Computed values

1. CdSeO3 (Pnma, orthorhombic), gap: HSE06, wavelength: 589, thickness: 500: r2SCAN with independent particles and HSE06's gap high-frequency dielectric constant ε_∞ in the independent-particle approximation 3.88
2. Na2Li3B5O10 (P2_1/c, monoclinic): DFT (r2SCAN) net magnetization 0.0 μB per atom
3. Na3InBr6 (P-31c, trigonal): r2SCAN+rVV10 volumetric mass density 3.75 g cm⁻³, energy above the convex hull of competing phases 11 meV/atom, cohesive energy (E_coh) 2.97 eV/atom
4. Cs2Li2SnSe4 (Ibam): DFT-PBE computed minimum vertical gap between the valence and conduction bands 1.95 eV